crystal	space group	system	method	remark	result
Ru(0001) (clean)	-	band of the symmetric N-H stretch of NH2 bonded to two Ru (one mode per cell) at the reacting site before the step NH2* → NH* + H* (earlier: NH2 is adsorbed alone), computational cell 1.0 nm² in area	r2SCAN+rVV10	-	mean length of the bonds involved in the stretch 1.017 Å; Cartesian force constant of the bonded pair projected onto the bond axis 39.6 eV/Å²
SiFI3 adsorbed on Si-terminated Mo5Si3(110)	-	-	rev-vdW-DF2	this method missed its lab check on binding energies	harmonic-oscillator adsorption free energy at 10 Pa, 200 °C 0.53 eV; harmonic-oscillator adsorption free energy at 10 Pa, 300 °C 0.79 eV; harmonic-oscillator adsorption free energy at 10 Pa, 400 °C 1.05 eV
amorphous InGaZnO_x (In/Ga/Zn molar ratio 1/2/1)	-	O atom (bonded to 1 In, 1 Ga and 1 Zn; 3.85 Å from the defect) at interstitial H (charge +1; as a hydroxyl; nearest metals In at 2.6 Å, Zn at 2.7 Å, In at 2.8 Å, Zn at 2.9 Å and In at 3.0 Å)	LAK on r2SCAN geometries	such values missed their lab check; a learned potential made the glass	nuclear quadrupole coupling constant C_Q of ¹⁷O 4.34 MHz
monoclinic HfO2	P21/c	Y on Hf's site next to Zr on Hf's site, charge +1, spin 1, about C1 symmetry, nucleus: Y with 7 O at 2.16 to 2.37 Å, part of the defect, 2.37 Å from the atom with the most spin	HSE06	the isotropic part lacks core polarization	smallest-magnitude principal component of A(⁸⁹Y) 1.92 MHz; ⁸⁹Y principal hyperfine coupling constant (intermediate in magnitude) 2.25 MHz; largest-magnitude principal component of A(⁸⁹Y) 2.70 MHz
diamond cubic elemental silicon	-	Au$_\text{Si}$-Fe$_\text{i}$ associate, charge -1, spin 2, about Cs symmetry, nucleus: Si with 3 Si at 2.33 to 2.34 Å, 1 Au at 2.41 Å and 1 Fe at 2.88 Å, 2.88 Å from the atom with the most spin	PBEsol on HSE06 geometries	the ground state is unsure; another electronic state than HSE06's; not a gapped ground state in this method; the isotropic part lacks core polarization	²⁹Si isotropic hf coupling (A$_{xx}$ + A$_{yy}$ + A$_{zz}$)/3 -11.7 MHz; silicon-29 dipolar hyperfine coupling constant (A∥ − A$_{iso}$)/2 -1.50 MHz
amorphous Ga2O3	-	O atom (bonded to 3 Ga; 3.66 Å from the defect) at an O vacancy (charge +2; the missing O was bonded to 3 Ga; nearest metals Ga at 1.9 Å, Ga at 2.2 Å, Ga at 2.9 Å, Ga at 3.0 Å and Ga at 3.2 Å)	r2SCAN	such values missed their lab check; a learned potential made the glass; includes a lasting rearrangement of the glass	nuclear quadrupole coupling constant C_Q of ¹⁷O 4.94 MHz; η$_{Q}$ 0.25
F-43m SiGe with [S_Ge] = 1.5×10²¹ cm⁻³ (6.25% of Ge sites)	-	neutral dopants arranged periodically in an ordered alloy, fixed undoped r2SCAN cell, without spin-orbit interaction	TASK on r2SCAN geometries	not checked against measurements; its carriers are neither clearly free nor bound	valence-band shift ΔE$_{v}$ relative to the undoped crystal, aligned at the host cores -0.213 eV; Bloch character retained by the valence band edge 92 %; S-projected weight of the valence-band edge 2.9 %
a shorted capacitor of wurtzite Al0.67Sc0.33N (0001) between Pt(111) electrodes	-	8 cation planes thick, ordered alloy with zigzag chains of the rarer cation, fcc Pt strained to fit the film, abrupt single-domain model, polarized from bottom to top, with one N vacancy in the outermost layer at the top interface, one per 55 Å², neutral cell	spin-polarized r2SCAN+rVV10 on geometries relaxed without spin	not checked against measurements	uncorrected vacancy formation energy referenced to N$_{2}$ at 0 K 2.15 eV
bixbyite diindium trioxide	-	point defect Mo$_\text{In}$, C2 In site, +2 charge, spin-polarized with 1 unpaired electron(s), phonon–carrier scattering neglected, defect density 1e20 cm⁻³	r2SCAN + T-matrix and Boltzmann transport	this method missed its lab check on dopants that give free carriers; the defect's scattering is probably a little low; leaves out scattering by the defect's spin or reorientation	lattice thermal conductivity at 300 K with defect scattering from force-constant changes only 12.1 W m-1 K-1
reaction Ir(cod)(Cp)* → Ir(Cp)* + cod* on Ir(111) precovered with 7.4 O per nm²	-	1.61 nm² cell, cod: 1,5-cyclooctadiene	optB88-vdW//rev-vdW-DF2	the same calculation in rev-vdW-DF2 missed its lab check on clean surfaces' barriers; any barrier to entering the layer is left out; DFT didn't follow the whole path	transition-state energy referenced to the vapor-phase reactant -0.45 eV
Ru replacing Si at the Σ11 (113)[1$\bar{1}$0] STGB in fluorite-structure NiSi$_{2}$	-	A = 0.72 nm² per solute	RPBE	not checked against measurements	lowest segregation energy, referenced to a substitutional site in bulk NiSi$_{2}$ (negative values favour segregation) -0.79 eV
amorphous InGaZnO_x (In/Ga/Zn molar ratio 1/4/1)	-	O atom (bonded to 2 Ga and 1 Zn; to 1 In, 1 Ga and 1 Zn without the defect; 2.60 Å from the defect) at interstitial H (charge -1; as H on metal; nearest metals Zn at 1.8 Å, In at 1.9 Å, Ga at 2.9 Å, Zn at 2.9 Å and In at 3.1 Å)	r2SCAN	such values missed their lab check; a learned potential made the glass; usually not the lowest form at this charge; the sign means little, as η is near 1	nuclear quadrupole coupling constant C_Q of ¹⁷O 4.78 MHz; η$_{Q}$ 0.92
elemental lead	Fm$\bar{3}$m, #225	decohesion between adjacent (111) planes, interlayer spacing 2.88 Å at the cleavage plane	r2SCAN+rVV10 on r2SCAN geometries	not checked against measurements	relaxed work of separation W$_{sep}$ in the 1×1 surface cell (both surfaces combined) 0.900 J/m²; rigid W$_{sep}$ (both faces together, unrelaxed) 0.975 J/m²; ideal cleavage strength (rigid separation, estimated at the opening where the r2SCAN stress peaks) 4.83 GPa
Si vacancy with added 4 H near the interface of HfO2/SiO2 on Si0.75Ge0.25(001) strained to Si	-	3.1 Å inside Si$_{0.75}$Ge$_{0.25}$ from interface 1, the top Si$_{0.75}$Ge$_{0.25}$ (001) surface capped by SiO$_{2}$	HSE06	one site in one model	net spin moment, q = 0 0.00 μ_B
HfAl$_{2}$O$_{5}$ with an amorphous structure	-	reaction Hf-O + HBr → Hf-Br + H-O of one molecule with one Hf-O bond, at one 2.04 Å bond picked for a low transition state and for a low product, with the attacked Hf bonded to 7 O, and the leaving O to 3 Hf at angles of 99° and 111° to the bond, in the product	r2SCAN+rVV10	a learned potential made the glass; other bonds change too; the molecule falls apart with no barrier	Hf–O distance for the scissile bond (attacked to departing atom) 3.86 Å; d(Hf–Br) between the attacked atom and the Br from the molecule 2.78 Å; separation between the incoming molecule's Br and the transferred H 2.00 Å; leaving O–transferred H separation 0.99 Å
amorphous oxide of Ga and Zn in the atomic ratio 1:5	-	O atom (bonded to 1 Ga and 3 Zn at 1.87 to 2.15 Å), defect-free, melt-quenched sample 5	r2SCAN	such values missed their lab check; a learned potential made the glass	nuclear quadrupole coupling constant C_Q of ¹⁷O 3.03 MHz; η$_{Q}$ 0.73